With ωB97M-V//ωB97X-D3(BJ), we obtain for the gas-phase dissociative electron attachment e⁻ + BMe2(tBu) → BMe2 + tBu⁻ (remark: not checked against measurements) a thermochemical threshold Eth(0 K) of 4.16 eV.

Calculations on the gas-phase ion-pair formation e⁻ + Sc(OH)(OEt)2 → Sc(OH)(OEt)⁺ + OEt⁻ + e⁻ with PBE0-D3(BJ)//ωB97X-D3(BJ) (remark: not checked against measurements) yield a thermochemical threshold Eth(0 K) of 8.97 eV.

With PBE0-D3(BJ)//ωB97X-D3(BJ), we obtain for the gas-phase dissociative ionization e⁻ + NMe2Pr → nPr + NMe2⁺ (rearranged) + 2 e⁻ (parent molecule: N,N-dimethylpropylamine) a thermochemical threshold Eth(0 K) of 9.00 eV.

Calculations on the gas-phase dissociative ionization e⁻ + HfI(NMe2)2 → HfI(NMe2) + NMe2⁺ (rearranged) + 2 e⁻ with B2GP-PLYP-D3(BJ)//ωB97X-D3(BJ) (remark: not checked against measurements) yield a thermochemical threshold Eth(0 K) of 9.74 eV.